Sn3Ge3N8 (Pm), +2.25% biaxial strain in the (100) plane, other dimensions held / GGA-PBE / energy difference ΔE with respect to the unstrained lattice 12.07 meV/atom / ⟨σ_∥⟩ (tension positive) 6.286 GPa
ordered HgS0.5Se0.5 (P3m1, #156), uniaxial strain ε = -1% along [0001] / r²SCAN / average volume per atom 27.8 Å3/atom